DFT results

1. orthorhombic Hf2CrN3(001) (Immm), thickness t = 18.4 Å: HSE06 density of states within about 0.2 eV of the Fermi level 0.182 states/eV per atom, spin polarisation near the Fermi level 11.95 %, largest spin moment on one atom 2.942 μB
2. rhombohedral Al4HfZr2C6(0001) (R-3m), thickness t = 16.3 Å: r²SCAN+SOC density of states within about 0.2 eV of the Fermi level 0.157 states/eV per atom
3. trigonal Ir2Cu3Al3(11-20) (P3m1), thickness t = 10.4 Å: r²SCAN+SOC density of states within about 0.2 eV of the Fermi level 0.414 states/eV per atom
4. orthorhombic CrPt5(010) (Cmmm), thickness t = 17.5 Å: PBEsol density of states within about 0.2 eV of the Fermi level 1.306 states/eV per atom, spin polarisation near the Fermi level 40.50 %, largest spin moment on one atom 2.459 μB